| Compound | Case | Method | Ionization potential (IP) [eV] |
|---|---|---|---|
| PbSe | sheet | PW91 | 4.5 |
| SnSb2Te4 | sheet, +1% biaxial strain in its plane | PBE+SOC | 4.8 |
| As2Se3 | sheet | PBE0@PBE | 5.9 |
| zirconium disulphide | sheet | r²SCAN | 6.8 |